Formula & Symmetry & System & Theory & Remark & Result \\
\hline
HfZrO$_4$ & Cmmm, no. 65 & W$_\text{Zr}$ center & DFT-r2SCAN & - & Bader charge on W for defect charge state q = +2 3.21 e; Bader charge on W for defect charge state q = +1 2.85 e; Bader charge on W for defect charge state q = 0 2.49 e; Bader charge on W for defect charge state q = -1 2.09 e \\
rutile GeO$_2$ & - & W$_\text{i}$ center & DFT-r2SCAN & the guest may have taken a host atom's site; this charge state isn't settled & Bader charge on W for defect charge state q = +6 3.16 e; Bader charge on W for defect charge state q = +5 2.80 e \\